DFT-r2SCAN gives interstitial H in amorphous In-Ga oxide (In:Ga = 3:1) (charge -1, with H bonded to Ga at 1.54 Å, and 2.46 Å from the nearest O) (remark: a learned potential made the glass; this method's wavenumbers just missed their lab check) a highest harmonic wavenumber of H of 2050 cm⁻¹ and a net charge on H by Bader partitioning of -0.37 e. DFT-HSE06 predicts that B on P's site in In4AsP3 in P-43m (an ordered alloy) (remark: not converged with the cell's size) has a transition level ε(−1/0) measured from the VBM of 0.15 eV and a transition level ε(−1/0) measured down from the CBM of 1.00 eV. detailed balance with unit sticking on rev-vdW-DF2 predicts that (CH3)3CNH2 on W(110) (remark: this method missed its lab check on binding energies) has a log10(k_des/s⁻¹) at 200 °C of 2.7, a log10(k_des/s⁻¹) at 300 °C of 5.2 and a log10(k_des/s⁻¹) at 400 °C of 6.9. r²SCAN on r²SCAN+rVV10 geometries gives a surface Zr atom (bonded to 6 O, and to Cl of the adsorbate; 1.5 Å below the adsorbate-free surface's top heavy atom) beside reacted SiH2Cl2 (split into SiH2 (on O) and 2 × Cl (on Zr)) on hydroxyl-covered monoclinic ZrO2(-111) with a bridging OH density of 4.5 × 10¹⁴ cm⁻² (at a coverage of 0.75/nm²) (remark: other products may be lower) a Bader charge on Zr in the ground state of 2.63 e and a Bader charge of Zr with the core hole (hole charge included) of 2.67 e.